First-principles data

## amorphous In-Ga-Zn oxide (In:Ga:Zn = 2:1:3), O atom (bonded to 2 In and 2 Zn; 2.60 Å from the defect) at interstitial H (charge -1; as a hydroxyl; nearest metals In at 2.3 Å, In at 2.5 Å, Zn at 2.5 Å, Zn at 2.6 Å and Zn at 2.7 Å)
HSE06 on r2SCAN geometries results
remark: such values missed their lab check; a learned potential made the glass; metals trap two of the electrons, and in HSE06 such forms are almost never as stable as charge +1
¹⁷O NMR quadrupolar coupling parameter C_Q: -1.82 MHz

## SiHCl3* → SiCl3* + H* on Ni/Si-terminated NiSi(111) with 8.6 preadsorbed CO per nm², 1.16 nm² surface supercell
harmonic transition-state theory on RPBE//rev-vdW-DF2 results
remark: the surface itself rearranges; may be too fast, as any rise to the separated fragments isn't counted; the reactant is unbound in this method, so this means little
log10 of the rate constant of the forward reaction in s⁻¹ at 200 °C: -18.8
log10 of the rate constant of the forward reaction in s⁻¹ at 300 °C: -13.5
log10 of the rate constant of the forward reaction in s⁻¹ at 400 °C: -9.8

## 4H-SiC, Pd incorporated on the Si sublattice (Pd_Si), 4H polytype, charge -1, spin 3/2, on the hexagonal site of Si, about C3v symmetry, nucleus: C with 4 Si at 1.87 to 1.90 Å, 4.79 Å from the atom with the most spin, mean of 3 alike
hybrid DFT (HSE06) results
¹³C hyperfine A-tensor eigenvalue closest to zero: 3.25 MHz
¹³C hyperfine principal value A_2 (intermediate in magnitude): 3.27 MHz
¹³C hyperfine tensor eigenvalue with the largest absolute value: 5.27 MHz
part of the ¹³C hyperfine constant a_iso due to core-electron spin polarization: -0.51 MHz

## elementary step Mo(CH2CHCHCH2)3* → Mo(CH2CHCHCH2)2(CH2CHCCH2)* + H* on H-covered Mo(110) with 11.4 preadsorbed H atoms per nm², 1.75 nm² surface supercell
harmonic transition-state theory on optB88-vdW//rev-vdW-DF2 results
remark: the same calculation in rev-vdW-DF2 missed its lab check on clean surfaces' barriers; may be too fast, as any rise to the separated fragments isn't counted
log10 of the rate constant of the forward reaction in s⁻¹ at 200 °C: 7.7
log10 of the rate constant of the forward reaction in s⁻¹ at 300 °C: 8.6
log10 of the rate constant of the forward reaction in s⁻¹ at 400 °C: 9.3
decadic logarithm of the reactive sticking coefficient at 300 °C in the absence of blocking by the layer: 0.0

## indium zinc oxide (amorphous, 1 In per 1 Zn), O atom (bonded to 1 In and 2 Zn; 3.45 Å from the defect) at interstitial H (charge +1; as a hydroxyl; nearest metals In at 2.4 Å, Zn at 2.4 Å, In at 2.7 Å, Zn at 2.7 Å and In at 2.7 Å)
HSE06 on r2SCAN geometries results
remark: such values missed their lab check; a learned potential made the glass
¹⁷O NMR quadrupolar coupling parameter C_Q: -4.38 MHz

## amorphous HfO2 with 6.7 F atoms/nm², F atom (bonded to W, and to Hf of the surface; one of 3 alike) of intact adsorbed WF6, surface concentration Γ = 0.84 nm⁻²
HSE06 ΔSCF on r2SCAN+rVV10 geometries results
remark: its lab check passed, but had no case like this; one small patch, and a learned potential made the glass; the surface is metastable, as it has a lower form; a bond of the surface opens
F 1s binding energy (referenced to the vacuum level of the adsorbate-free surface, calibrated to one measured line): 690.89 eV

## monoclinic ZrO2, Mg–Nb complex (Mg_Zr–Nb_Zr), charge -2, spin 1/2, about C1 symmetry, nucleus: Nb with 7 O at 1.99 to 2.28 Å, part of the defect and with the most spin
r2SCAN on HSE06 geometries results
remark: transition-metal guests' couplings missed their lab check; the orbital term is left out, and may be large; in a test radical the isotropic part was over 25% off the all-electron value
dipolar ⁹³Nb hyperfine coupling T (A∥ = A_iso + 2T): 89.3 MHz

## Si3H8* → SiH3SiH2SiH2* + H* on the Si-terminated tetragonal WSi2(112) surface with 4.8 CH3/nm² preadsorbed, 1.24 nm² surface supercell
r2SCAN+rVV10//rev-vdW-DF2 results
remark: the same calculation in rev-vdW-DF2 missed its lab check on clean surfaces' barriers
activation barrier relative to the adsorbed reactant: 0.80 eV
E_a of the reverse step, with the products adsorbed apart as the reference: 0.90 eV
energy of the activated complex relative to the reactant in the gas phase: 0.41 eV
change in transition-state energy from the clean surface, with both energies relative to the gas: 0.66 eV

## HfSiO4 in the amorphous state, reaction Hf-O + HBr → Hf-Br + H-O of one molecule with one Hf-O bond, reaction at one typical 2.11 Å bond, where the attacked Hf has 6 O ligands and the departing O binds 1 Si and 2 Hf at 92° and 135° to that bond
PBE0-D3(BJ) on r2SCAN+rVV10 geometries results
remark: not checked against measurements; a learned potential made the glass; the search is unsure in glasses with a metal
pre-reaction complex (PRC) formation energy from the free gas molecule and the empty glass host: 1.43 eV

## excess carbon atom in a-Ru37Ta37N26, ensemble average over cells, no zero-point contribution
RPBE on rescaled r2SCAN geometries results
remark: not checked against measurements; an unconverged hop may be higher; a cell of the glass isn't fully settled; the settled glass's own saddles weren't calculated, which makes the barrier unsure; for H in metallic glasses such barriers are mostly above the measured ones; a learned potential made the glass
permeation activation energy per atom relative to diamond: 1.56 eV
diffusion activation energy E_D: 1.92 eV

## zinc-blende GaAs (space group F-43m), Ga on the As site (Ga_As), total magnetic moment 1 μB for q = -1 and 0 μB for q = -2
DFT (r2SCAN) results
remark: from an extrapolated curve; such barriers missed their lab check, and real ones can be far lower
classical hole capture barrier at charge -2 from the configuration coordinate diagram: 0.48 eV

## O vacancy with added H near the Al2O3/Ga-terminated GaAs(001) interface, 0.1 Å into the amorphous Al2O3 from interface 1, the upper cation-terminated (001) face of GaAs against Al2O3
hybrid DFT (HSE06) results
remark: one site in one model; includes a wider rearrangement of the stack; a lower structure may be missing; its depth differs with its charge; not checked against measurements
energy cost of removing the bound H as a free atom with the Fermi energy at the valence band edge E_v of GaAs: 2.64 eV
H removal energy referenced to the free atom at E_F = (E_c + E_v)/2 of GaAs (positive if bound): 2.01 eV